Simulation summary

## gaseous GeCl3(OSiH3)⁺, doublet, cation of: trichloro(siloxy)germane
ωB97X-D3(BJ) results
remark: the ion is at best metastable
maximum Cl-Ge-O angle: 113 degrees

## gaseous GeCl3(OPh), name: trichloro(phenoxy)germane
ωB97X-D3(BJ) results
maximum Cl-Ge-O angle: 111 degrees

## gaseous GeCl3(OCH2CF3), name: trichloro(2,2,2-trifluoroethoxy)germane
ωB97X-D3(BJ) results
maximum Cl-Ge-O angle: 111 degrees

## gaseous GeCl3(OCH2CF3)⁺, doublet, cation of: trichloro(2,2,2-trifluoroethoxy)germane
ωB97X-D3(BJ) results
maximum Cl-Ge-O angle: 104 degrees

## gaseous GeCl3(OEt)⁻, doublet, anion of: trichloro(ethoxy)germane
ωB97X-D3(BJ) results
maximum Cl-Ge-O angle: 101 degrees